Simulation summary

At the r2SCAN+rVV10 level, Pt(001) deposited on TiSi(210) shows an interface distance d_int of 1.44 Å.